{"compound": "hydroxylated (101) face of α-cristobalite SiO2 with 4.9 OH nm⁻² present as single silanols", "system": "band of the bend of OH bonded to Si (the higher in wavenumber of 2 such; one mode per cell) at the reacting site before the step Al-O-H* + Hf(NMe2)4 → Al-O-Hf(NMe2)3* + HNMe2 (earlier: AlMe3 monomer binds at O-H and loses Me as CH4, then H2O replaces the grafted group's Me with OH, releasing CH4 (twice)), 1.6 nm² cell", "method": "GGA-PBEsol", "remark": "not checked against measurements", "IR intensity per cell from the dynamic dipole normal to the surface [km/mol]": 74}